Computed values

With harmonic transition-state theory on r²SCAN+rVV10//rev-vdW-DF2, we obtain for the reaction SiBr* + H* → HBr* + Si* on Si/Ti-terminated C54-TiSi2(131) (axes a < b < c) (remark: the same calculation in rev-vdW-DF2 missed its lab check on barriers; a lower minimum lies just before the saddle; the saddle is mainly another motion than the bond's breaking) a log10 of the site-normalized forward rate constant in s⁻¹ at unit coverages, 200 °C of 6.7, a log10 of the site-normalized forward rate constant in s⁻¹ at unit coverages, 300 °C of 8.0 and a log10 of the site-normalized forward rate constant in s⁻¹ at unit coverages, 400 °C of 9.0. With CCSD(T)//ωB97X-D3(BJ), we obtain for the gas-phase dissociative electron attachment e⁻ + nBuSH → CH2CH2SH + C2H5⁻ (parent molecule: 1-butanethiol) (remark: not checked against measurements) a 0 K thermochemical limit for the reaction of 3.93 eV.